When an O atom (neighbours Ga at 1.84 Å (which has 4 O), Zn at 1.99 Å (4 O), In at 2.11 Å (6 O); 2.58 Å from the defect) at an O vacancy (charge 0; the missing O was bonded to 2 Ga and 1 Zn; nearest metals Ga at 1.5 Å, Ga at 1.6 Å, Zn at 2.2 Å, Zn at 3.6 Å and Zn at 3.6 Å) in amorphous multicomponent oxide with In, Ga and Zn cations in a mole ratio of 1:4:1 (spectral broadening 1 eV, measured ZnO peak used as the energy calibration standard) is calculated with LAK with a full core hole on r2SCAN geometries (remark: not checked against measurements; a learned potential made the glass), the O K-edge XAS peak cross-section (1st of 4 peaks) is 1.08 Mb, the O K-edge absorption cross section at the 2nd of 4 peaks is 0.87 Mb, the maximum cross-section of the 3rd of 4 peaks in the O K-edge absorption spectrum is 0.54 Mb and the absolute height of the 4th of 4 oxygen K-edge XAS peaks is 0.41 Mb.